Computed values

trimethylsilylated α-cristobalite SiO<sub>2</sub>(101) (2.4 OSiMe3/nm², 2.4 OH/nm²), O atom (in O4Ru; bonded to Ru, and to C of the surface) of reacted RuO4 (turned into CH3O4Ru (with CH3 from the slab, on Si)), coverage 0.61 per nm² / HSE06 ΔSCF on r2SCAN+rVV10 geometries (remark: its lab check passed, but had no case like this; one of several forms of this termination; other products may be lower; less sure, as electrons probably drifted into a level that the hole pulls down) / O 1s BE (vs. E<sub>vac</sub> of the adsorbate-free surface, one-point calibration to experiment): 537.44 eV / E<sub>B</sub>(O 1s) − E<sub>B</sub>(substrate O 1s): 0.21 eV
NH<sub>2</sub>/NH-terminated β-Si<sub>3</sub>N<sub>4</sub>(0001) (6.0 NH<sub>2</sub> nm⁻², 6.0 NH nm⁻²), band of the C-H stretch of CH3 bonded to N (mixed with the symmetric C-H stretch of CH3 bonded to N; the 3rd highest in wavenumber of 3 such; 2 modes per cell) at the reacting site after the step N-H* + HfCp(NMe2)3 → N-Hf(C5H5)(NMe2)2* + HNMe2, 1.5 nm² cell / DFT-PBEsol (remark: such values missed their lab check in r2SCAN+rVV10; the product may have lower forms) / mean harmonic wavenumber weighted by IR intensity: 2846 cm-1
SiH2(NEt2)2 adsorbed on Si(100)-(2×1), with one F on each dimer atom, coverage 0.42 per nm², intact / RPBE-D3//r2SCAN+rVV10 (remark: not checked against measurements) / binding energy to the surface (negative if bound): -0.46 eV
polar orthorhombic (Pca21) HfO2 with Nd on 6.25% of the cation sites and compensating vacancies on 1.56% of the O sites, (001) film at -2% biaxial strain, one quasi-random Hf30Nd2O63 cell, single domain, axis 1 the long one and 3 along the polarization as counted from fluorite / r2SCAN+rVV10 (remark: not checked against measurements) / elastic constant C<sub>44</sub>: 95 GPa / elastic constant C<sub>55</sub>: 95 GPa / elastic constant C<sub>66</sub>: 138 GPa
gaseous NbH4, name: niobium tetrahydride / B2GP-PLYP-D3(BJ)//ωB97X-D3(BJ) (remark: not checked against measurements) / vertical ionisation energy (VIE): 8.34 eV / adiabatic ionisation potential (AIP) for forming the rearranged cation: 7.67 eV / vertical first electron affinity: 1.43 eV / electron affinity (adiabatic): 1.65 eV / vertical detachment energy of the anion: 1.77 eV
AlAs in F-43m, intrinsic stacking fault on (111), under 3% tensile strain along the plane's normal, counting the work against that constant stress, repeated every 47 Å / DFT (r2SCAN) (remark: not checked against measurements) / computed reference band gap, defect-free bulk: 1.750 eV
amorphous HfO<sub>2</sub> with 6.7×10¹⁴ OH/cm², reaction O-H* + HfCp2Cl2 → O-Hf(C5H5)Cl2* + CpH (HfCp2Cl2 = dichlorobis(cyclopentadienyl)hafnium) at a full inhibitor layer of acetic acid (bound by AcOH + OH* → C2H3O2* + H2O; 6.7 per nm²), less one molecule per cell,, 1.19 nm² cell / ωB97M-V//r2SCAN+rVV10 (remark: not checked against measurements; a surface atom is drawn up, over an unknown barrier; one patch of a glass that a learned potential made) / reaction energy with the products still adsorbed, referenced to the separated reactants: -1.07 eV / reaction energy including product desorption, relative to the separated reactants: -0.60 eV
oxygen vacancy in TaN(001)/a-SiO<sub>2</sub>/TaN(001) stack (+4.0 O/nm²), 2.0 Å from the electrode's outer plane at interface 2, at a site bonded to 1 Si + 1 Ta, 8.0×10¹³ per cm² / DFT (r2SCAN) (remark: one site in one model; only its sign was checked against measurements) / electron injection barrier shift (positive = EWF increase): 0.12 eV
unsupported (010) nanosheet comprising 6 cationic layers of orthorhombic Pca21-ZrO<sub>2</sub>, polar axis c, with 2 × (O replaced by NH) on each face per 27 Å² cell / HSE06 on r2SCAN+rVV10 geometries (remark: not checked against measurements; sensitive to the arrangement of H; the k-mesh can miss a band edge) / two-surface average ionization energy (IE): 6.21 eV / electron affinity referenced to the mean vacuum level of the two surfaces: 1.60 eV / computed energy band gap (counting any surface states): 4.60 eV
reaction TaBr* + H* → Ta* + HBr* on Si-terminated TaSi<sub>2</sub>(10-12) / optB88-vdW//rev-vdW-DF2 (remark: this method puts whole depositions too far uphill) / reaction energy with each species adsorbed separately: 2.73 eV
amorphous WO3 with 4.1 OH per nm² (a model of tungsten's native oxide), reaction O-H* + butanal → O-(butanal·H)*, 1.46 nm² cell, gas at 10 Pa / transition-state theory on HSE06-D3(BJ)//r2SCAN+rVV10 (remark: r2SCAN+rVV10 missed its lab check on sticking probabilities; one patch of a glass that a learned potential made; the product can fall back, so it assumes a further step that takes 1 s) / log10(net TOF / s⁻¹) at 150 °C, without competing reactions: -6.2 / log10(net TOF / s⁻¹) at 250 °C, without competing reactions: -7.8 / log10(net TOF / s⁻¹) at 350 °C, without competing reactions: -8.9 / log10(net TOF / s⁻¹) at 450 °C, without competing reactions: -9.7
gaseous GaMe2(NEt2), name: (diethylamido)dimethylgallium / ωB97M-V//ωB97X-D3(BJ) (remark: the ion is at best metastable) / Ga(4p) character of the attached electron's orbital at the anion's equilibrium geometry: 45 % / Ga(4s) character of the attached electron's orbital at the anion's equilibrium geometry: 16 % / C(2p) character of the attached electron's orbital at the anion's equilibrium geometry: 8 % / N(2p) character of the attached electron's orbital at the anion's equilibrium geometry: 8 % / H(1s) character of the attached electron's orbital at the anion's equilibrium geometry: 7 % / C(2s) character of the attached electron's orbital at the anion's equilibrium geometry: 4 %
Ag1 Pt5 Si1 in P4/mmm / r2SCAN + Boltzmann transport (remark: this method missed its lab check) / a-axis phonon-limited resistivity at 673 K: 28.7 uOhm cm / electron-phonon resistivity at 673 K along [001]: 34.2 uOhm cm / average electrical resistivity over crystal directions at 673 K, phonon scattering only: 30.3 uOhm cm
breaking of the Ge-Si bond in a cluster model of SiGe, Ge(SiH<sub>3</sub>)F<sub>2</sub>-SiH<sub>3</sub>, on reaction with F⁻ in the aqueous phase, 3 further explicit waters, etchant at 1 mol/L, an alternative to the lowest path found, associative path / PBE0-D3(BJ)/SMD//B3LYP-D4 (remark: this method missed its lab check; rough, as a constrained structure stands in for a saddle; ωB97M-V's barriers for Ge and SiGe are far above those from measured etch rates) / maximum Gibbs energy rise from the reactants or any minimum to a later transition state at 25 °C: 143.2 kJ mol⁻¹
Hf1 O4 Zr1 in Cmmm, N<sub>i</sub> defect / G₀W₀@r2SCAN + r2SCAN relaxation energies (remark: a lower state may be missing; a charge may not be stable; the host's gap may be too narrow; not converged with the cell's size; not checked against measurements) / acceptor level (0/−) above E<sub>v</sub>: 2.03 eV
gas-phase DEA channel AlH(OH<sub>2</sub>) + e⁻ → Al(OH<sub>2</sub>)⁻ (rearranged) + H / CCSD(T)//ωB97X-D3(BJ) (remark: not checked against measurements; a structure keeps a stray imaginary mode) / thermochemical onset at 0 K: 0.27 eV
symmetric W(110)/a-Al<sub>2</sub>O<sub>3</sub>/W(110) capacitor structure, interface 1 / DFT-PBEsol (remark: one small model of the interface; the same calculation in HSE06 failed its lab check on electron barriers) / hole barrier Φ<sub>h</sub> (E<sub>F</sub> to oxide VBM): 2.87 eV
a-InGaZnO (In:Ga:Zn = 2:1:1), O atom (of a hydroxyl; neighbours Ga at 1.89 Å (which has 4 O), In at 2.22 Å (6 O); H at 0.966 Å; 0.97 Å from the defect) at interstitial H (charge +1; as a hydroxyl; nearest metals Ga at 2.5 Å, In at 2.7 Å, In at 3.0 Å, In at 3.3 Å and Zn at 3.5 Å) / LAK ΔSCF on r2SCAN geometries (remark: a learned potential made the glass; without the cell's charged background, about 0.2 eV higher per unit of positive charge) / ΔBE(O 1s) relative to the O mean in the defect-free film: 2.44 eV
w-AlN, H<sub>N</sub> defect, neutral, H relaxed off the site, like an interstitial beside a vacancy / DFT-PBEsol / minimum principal value of the onsite force-constant tensor Φ<sub>ii</sub> of the hydrogen atom: 3.5 eV/Å² / on-site IFC of H (intermediate axis): 4.2 eV/Å² / on-site spring constant k<sub>max</sub> of hydrogen in the direction of greatest stiffness: 16.0 eV/Å²
BC adsorbed on Si-terminated Mo3Si(110) / r2SCAN+rVV10//rev-vdW-DF2 (remark: the same calculation in rev-vdW-DF2 missed its lab check) / formation energy referenced to gas-phase BH<sub>3</sub>, CH<sub>4</sub> and H<sub>2</sub>: 0.89 eV
substitution equilibrium [Sn(OH)<sub>6</sub>]²⁻ + C<sub>2</sub>H<sub>2</sub>O<sub>4</sub> ⇄ [Sn(C<sub>2</sub>O<sub>4</sub>)(OH)<sub>4</sub>]²⁻ + 2 H<sub>2</sub>O in aqueous medium, ligand, in any protonation state: oxalate / r2SCAN-D4/SMD//B3LYP-D4 with 12 explicit outer waters (remark: not checked against measurements, and ωB97M-V/SMD's mean absolute error on binding constants is 1.8 log units) / log K<sub>eq</sub> at 25 °C: 14.3
hydrogenated amorphous silicon carbonitride (SiCN:H) with 21% H (modelled as Si46N32C26H28), reaction Si-C + HF → Si-F + H-C of one molecule with one Si-C bond, at one 1.88 Å bond picked as typical, with the attacked Si bonded to 4 C, and the leaving C to 1 H and 3 Si at angles of 92°, 113° and 137° to the bond, in the product / r2SCAN+rVV10 (remark: the glass is a bond-switching model) / Bader atomic charge Q of the attacked silicon centre: 2.77 e / net Bader charge on the departing C: -1.42 e / Bader charge on the F atom of the molecule: -0.89 e / AIM charge on the hydrogen atom being transferred: 0.11 e
antiparallel bilayer of ZrS2 on H-MoTe2 sliding from AbA BaC to AbA CbA stacking, sites lettered from the bottom, anions in capitals, strained to a common lattice / HSE06-D3(BJ) on r2SCAN+rVV10 geometries (remark: not checked against measurements) / shift in the vacuum electrostatic potential step, Δ(V<sub>above</sub> − V<sub>below</sub>): -86.6 mV / 2D switchable OOP polarization (half the absolute change in dipole moment per area): 0.384 pC/m
wurtzite GaN with Zn on 16.7% of the cation sites and Ta on 8.33% of the cation sites, stress-free, one quasi-random Ga36Zn8Ta4N48 cell / DFT (r2SCAN) (remark: not checked against measurements) / electromechanical coupling factor kt²: 1.9 %